Task: estimate the HSE06 result for the N_O-N_O associate in hexagonal lanthanum(III) oxide (space group P-3m1) (charge +3, spin 1/2, on the O site with 4 La at a mean 2.39 Å and the O site with 4 La at a mean 2.39 Å, about Ci symmetry, nucleus: La with 6 O at 2.35 to 3.04 Å and 2 N at 2.58 to 2.61 Å, 2.58 Å from the atom with the most spin, mean of 2 alike) (remark: the isotropic part lacks core polarization).
Answer: lanthanum-139 principal hyperfine constant closest to zero -25.2 MHz, ¹³⁹La A-tensor principal component (intermediate in magnitude) -50.0 MHz and largest-magnitude principal value of the ¹³⁹La hyperfine tensor -52.3 MHz